Compound, Case, Functional, Remark, Result
amorphous WO3 with 4.1 OH per nm² (a model of tungsten's native oxide), "reaction Ru(C6H6)(chd) → Ru(C6H6)* + chd (Ru(C6H6)(chd) = (benzene)(1,3-cyclohexadiene)ruthenium), 1.46 nm² cell, gas at 10 Pa", transition-state theory on r2SCAN+rVV10, "this method missed its lab check on sticking probabilities; a lower path may exist; from a constrained structure, not a true saddle; its electronic state is in doubt; may be too low, as electrons probably enter the slab's coarsely sampled conduction band; one patch of a glass that a learned potential made; with estimated vibrations", "common logarithm of the net per-site reaction rate in s⁻¹ at 150 °C, competition from other reactions ignored -10.1; common logarithm of the net per-site reaction rate in s⁻¹ at 250 °C, competition from other reactions ignored -8.5; common logarithm of the net per-site reaction rate in s⁻¹ at 350 °C, competition from other reactions ignored -7.3; common logarithm of the net per-site reaction rate in s⁻¹ at 450 °C, competition from other reactions ignored -6.5"
a-TiO2 with a surface OH coverage of 4.1 per nm², "reaction Ru(tmm)(CO)3 → Ru(tmm)(CO)2* + CO (Ru(tmm)(CO)3 = tricarbonyl(trimethylenemethane)ruthenium) at a full inhibitor layer of acetylacetone (enol) (bound by Hacac + OH* → C5H7O2* + H2O; 2.0 per nm²), 1.46 nm² periodic slab, gas held at 10 Pa", transition-state theory on r2SCAN+rVV10, not checked against measurements; an unconfirmed saddle; one patch of a glass that a learned potential made; with estimated vibrations, "common logarithm of the net per-site reaction rate in s⁻¹ at 150 °C, competition from other reactions ignored -16.7; common logarithm of the net per-site reaction rate in s⁻¹ at 250 °C, competition from other reactions ignored -13.7; common logarithm of the net per-site reaction rate in s⁻¹ at 350 °C, competition from other reactions ignored -11.6"
"dehydrated surface of amorphous SiO2 bearing strained, exposed Si centers and 1.4 free OH groups per square nanometer", "reaction [C2H6N]* + MoO2Cl2 → Cl* + [C2H6N]MoO2Cl at a full inhibitor layer of (dimethylamino)trimethylsilane (bound by SiMe3(NMe2) → SiC3H9* + C2H6N*; 0.7 per nm²), 1.45 nm² periodic slab, gas held at 10 Pa", transition-state theory on rev-vdW-DF2//r2SCAN+rVV10, not checked against measurements; one patch of a glass that a learned potential made; the slab has a lower form; with estimated vibrations, "common logarithm of the net per-site reaction rate in s⁻¹ at 250 °C, competition from other reactions ignored -13.7; common logarithm of the net per-site reaction rate in s⁻¹ at 400 °C, competition from other reactions ignored -10.7; common logarithm of the net per-site reaction rate in s⁻¹ at 550 °C, competition from other reactions ignored -8.8"
a-MoO3 surface (4.1 OH nm⁻²) representing the native oxide of molybdenum, "reaction O-H* + HfI4 → O-HfI3* + HI, 1.46 nm² periodic slab, gas held at 10 Pa", transition-state theory on HSE06-D3(BJ)//r2SCAN+rVV10, r2SCAN+rVV10 missed its lab check on sticking probabilities; a structure isn't fully relaxed; includes a rearrangement of the surface; one patch of a glass that a learned potential made, "common logarithm of the net per-site reaction rate in s⁻¹ at 150 °C, competition from other reactions ignored 4.0; common logarithm of the net per-site reaction rate in s⁻¹ at 250 °C, competition from other reactions ignored 3.9; common logarithm of the net per-site reaction rate in s⁻¹ at 350 °C, competition from other reactions ignored 3.9; common logarithm of the net per-site reaction rate in s⁻¹ at 450 °C, competition from other reactions ignored 3.9"
bare molybdenum(110), "reaction Mo(MeCp)(CO)2(NO) → Mo(MeCp)(CO)2* + NO* (Mo(MeCp)(CO)2(NO) = dicarbonyl(methylcyclopentadienyl)(nitrosyl)molybdenum), 1.12 nm² periodic slab, gas held at 10 Pa", transition-state theory on optB88-vdW//r2SCAN+rVV10, "r2SCAN+rVV10 missed its lab check on sticking probabilities; the adsorbed molecule has a nearly broken bond; the product can fall back, so it assumes a further step that takes 1 s; with estimated vibrations", "common logarithm of the net per-site reaction rate in s⁻¹ at 150 °C, competition from other reactions ignored -15.6; common logarithm of the net per-site reaction rate in s⁻¹ at 250 °C, competition from other reactions ignored -12.6; common logarithm of the net per-site reaction rate in s⁻¹ at 350 °C, competition from other reactions ignored -10.6; common logarithm of the net per-site reaction rate in s⁻¹ at 450 °C, competition from other reactions ignored -9.2"
bare ruthenium(0001), "reaction [C3H7O]* + HfCl4 → Cl* + [C3H7O]HfCl3 at a full inhibitor layer of isopropanol (bound by iPrOH → C3H7O* + ½ H2; 3.8 per nm²), 1.57 nm² periodic slab, gas held at 10 Pa", transition-state theory on optB88-vdW//r2SCAN+rVV10, "not checked against measurements; from a constrained structure, not a true saddle; the separated products may be too high; the top may be a constrained point on the way into the layer; with estimated vibrations", "common logarithm of the net per-site reaction rate in s⁻¹ at 150 °C, competition from other reactions ignored -3.2; common logarithm of the net per-site reaction rate in s⁻¹ at 250 °C, competition from other reactions ignored -2.7; common logarithm of the net per-site reaction rate in s⁻¹ at 350 °C, competition from other reactions ignored -2.4"
a-InGaZnO4 with a surface OH coverage of 6.9 per nm², "reaction [C4H9S]* + Ru(tmm)(CO)3 → [C4H9S]Ru(tmm)(CO)2* + CO (Ru(tmm)(CO)3 = tricarbonyl(trimethylenemethane)ruthenium) at a full inhibitor layer of butanethiol (bound by BuSH + OH* → C4H9S* + H2O; 5.2 per nm²), less one molecule per cell,, 1.16 nm² periodic slab, gas held at 10 Pa", transition-state theory on optB88-vdW//r2SCAN+rVV10, not checked against measurements; an unconfirmed saddle; one patch of a glass that a learned potential made; the separated products may be too high; the slab has a lower form; with estimated vibrations, "common logarithm of the net per-site reaction rate in s⁻¹ at 150 °C, competition from other reactions ignored -19.1; common logarithm of the net per-site reaction rate in s⁻¹ at 250 °C, competition from other reactions ignored -15.6; common logarithm of the net per-site reaction rate in s⁻¹ at 350 °C, competition from other reactions ignored -13.2"
a-Al2O3 with a surface OH coverage of 7.2 per nm², "reaction O-H* + MoO2Cl2 → O-MoO2Cl* + HCl at a full inhibitor layer of benzotriazole (bound by benzotriazole + OH* → C6H4N3* + H2O; 3.6 per nm²), 1.11 nm² periodic slab, gas held at 10 Pa", transition-state theory on ωB97M-V//r2SCAN+rVV10, not checked against measurements; one patch of a glass that a learned potential made; the slab has a lower form; with estimated vibrations, "common logarithm of the net per-site reaction rate in s⁻¹ at 250 °C, competition from other reactions ignored -9.9; common logarithm of the net per-site reaction rate in s⁻¹ at 400 °C, competition from other reactions ignored -8.0; common logarithm of the net per-site reaction rate in s⁻¹ at 550 °C, competition from other reactions ignored -6.7"
bare tungsten(110), "reaction HfCpCl3 → C5H4Cl3Hf* + H* (by C-H scission; HfCpCl3 = trichloro(cyclopentadienyl)hafnium) at a full inhibitor layer of aniline (bound by aniline → C6H6N* + ½ H2; 2.0 per nm²), 1.48 nm² periodic slab, gas held at 10 Pa", transition-state theory on r2SCAN+rVV10, not checked against measurements; assumes that the H is carried off; with estimated vibrations, "common logarithm of the net per-site reaction rate in s⁻¹ at 150 °C, competition from other reactions ignored 4.1; common logarithm of the net per-site reaction rate in s⁻¹ at 250 °C, competition from other reactions ignored 4.0; common logarithm of the net per-site reaction rate in s⁻¹ at 350 °C, competition from other reactions ignored 3.6"
a-Si3N4 surface bearing 4.3 NH2 groups and 4.3 NH groups per nm², "reaction Mo(CO)6 → Mo(CO)5* + CO at a full inhibitor layer of trichloro(propyl)silane (bound by Si(nPr)Cl3 + H* → SiC3H7Cl2* + HCl; 2.6 per nm²), 1.16 nm² periodic slab, gas held at 10 Pa", transition-state theory on ωB97M-V//r2SCAN+rVV10, not checked against measurements; its edge-sharing tetrahedra may be unusually reactive; one patch of a glass that a learned potential made; the slab has a lower form; with estimated vibrations, "common logarithm of the net per-site reaction rate in s⁻¹ at 150 °C, competition from other reactions ignored -21.1; common logarithm of the net per-site reaction rate in s⁻¹ at 250 °C, competition from other reactions ignored -17.1; common logarithm of the net per-site reaction rate in s⁻¹ at 350 °C, competition from other reactions ignored -14.4"
a-HfO2 with a surface OH coverage of 6.7 per nm², "reaction O-H* + Hf(NMe2)4 → O-Hf(NMe2)3* + HNMe2 (Hf(NMe2)4 = tetrakis(dimethylamido)hafnium) at a full inhibitor layer of benzenethiol (bound by PhSH + OH* → C6H5S* + H2O; 4.2 per nm²), less one molecule per cell,, 1.19 nm² periodic slab, gas held at 10 Pa", transition-state theory on rev-vdW-DF2//r2SCAN+rVV10, "not checked against measurements; a surface atom is drawn up, over an unknown barrier; from a constrained structure, not a true saddle; one patch of a glass that a learned potential made; the separated products may be too high; with estimated vibrations", "common logarithm of the net per-site reaction rate in s⁻¹ at 150 °C, competition from other reactions ignored -15.9; common logarithm of the net per-site reaction rate in s⁻¹ at 250 °C, competition from other reactions ignored -13.9; common logarithm of the net per-site reaction rate in s⁻¹ at 350 °C, competition from other reactions ignored -12.5"
bare TiN(100), "reaction Ru(tmm)(CO)3 → Ru(tmm)(CO)2* + CO* (Ru(tmm)(CO)3 = tricarbonyl(trimethylenemethane)ruthenium) at a full inhibitor layer of aniline (bound by aniline → C6H6N* + ½ H2; 4.5 per nm²), less one molecule per cell,, 1.78 nm² cell, gas at 10 Pa", transition-state theory on optB88-vdW//r2SCAN+rVV10, "not checked against measurements; from a constrained structure, not a true saddle; the product can fall back, so it assumes a further step that takes 1 s; with estimated vibrations", "common logarithm of the net per-site reaction rate in s⁻¹ at 150 °C, competition from other reactions ignored -13.2; common logarithm of the net per-site reaction rate in s⁻¹ at 250 °C, competition from other reactions ignored -13.3; common logarithm of the net per-site reaction rate in s⁻¹ at 350 °C, competition from other reactions ignored -13.3"
H-passivated Si(100)-2×1 with each dimer atom bonded to one H, "reaction Si-H* + HfCl4 → Si-HfCl3* + HCl, 1.18 nm² periodic slab, gas held at 10 Pa", transition-state theory on optB88-vdW//r2SCAN+rVV10, r2SCAN+rVV10 missed its lab check on sticking probabilities; with estimated vibrations, "common logarithm of the net per-site reaction rate in s⁻¹ at 150 °C, competition from other reactions ignored -14.8; common logarithm of the net per-site reaction rate in s⁻¹ at 250 °C, competition from other reactions ignored -12.0; common logarithm of the net per-site reaction rate in s⁻¹ at 350 °C, competition from other reactions ignored -10.2; common logarithm of the net per-site reaction rate in s⁻¹ at 450 °C, competition from other reactions ignored -8.8"
"amorphous Si2N2O slab bearing NH2 (1.7 nm⁻²), OH (3.4 nm⁻²) and NH (3.4 nm⁻²)", "reaction O-[C3H9Si]* + MoCl5 → O-MoCl4* + [C3H9Si]Cl at a full inhibitor layer of (dimethylamino)trimethylsilane (bound by SiMe3(NMe2) + H* → SiC3H9* + C2H7N; 2.5 per nm²), less one molecule per cell,, 1.18 nm² periodic slab, gas held at 10 Pa", transition-state theory on HSE06-D3(BJ)//r2SCAN+rVV10, not checked against measurements; its edge-sharing tetrahedra may be unusually reactive; its electronic state is in doubt; one patch of a glass that a learned potential made; the slab has a lower form; with estimated vibrations, "common logarithm of the net per-site reaction rate in s⁻¹ at 250 °C, competition from other reactions ignored -17.6; common logarithm of the net per-site reaction rate in s⁻¹ at 400 °C, competition from other reactions ignored -14.4; common logarithm of the net per-site reaction rate in s⁻¹ at 550 °C, competition from other reactions ignored -12.4"
"hydroxylated m-ZrO2(-111), bridging OH coverage 4.5 nm⁻²", "reaction [C5H13O2Si]* + Hf(NMe2)4 → NMe2* + [C5H13O2Si]Hf(NMe2)3* (Hf(NMe2)4 = tetrakis(dimethylamido)hafnium) at a full inhibitor layer of trimethoxy(propyl)silane (bound by Si(nPr)(OMe)3 + H* → SiC5H13O2* + CH4O; 2.3 per nm²), 1.33 nm² periodic slab, gas held at 10 Pa", transition-state theory on r2SCAN+rVV10, "not checked against measurements; from a constrained structure, not a true saddle; the final products' energy is unknown; with estimated vibrations", "common logarithm of the net per-site reaction rate in s⁻¹ at 150 °C, competition from other reactions ignored -46.9; common logarithm of the net per-site reaction rate in s⁻¹ at 250 °C, competition from other reactions ignored -39.5; common logarithm of the net per-site reaction rate in s⁻¹ at 350 °C, competition from other reactions ignored -34.4"
bare copper(111), "reaction HfCp(NMe2)3 → C11H22HfN3* + H* (by C-H scission; HfCp(NMe2)3 = (cyclopentadienyl)tris(dimethylamido)hafnium) at a full inhibitor layer of 3-hexyne (bound by hexyne → C6H9* + ½ H2; 2.7 per nm²), less one molecule per cell,, 1.48 nm² periodic slab, gas held at 10 Pa", transition-state theory on r2SCAN+rVV10, "not checked against measurements; an unconfirmed saddle; assumes that the H is carried off; the inhibitors move aside, over an unknown barrier; with estimated vibrations", "common logarithm of the net per-site reaction rate in s⁻¹ at 150 °C, competition from other reactions ignored -2.5; common logarithm of the net per-site reaction rate in s⁻¹ at 250 °C, competition from other reactions ignored -2.6; common logarithm of the net per-site reaction rate in s⁻¹ at 350 °C, competition from other reactions ignored -2.5"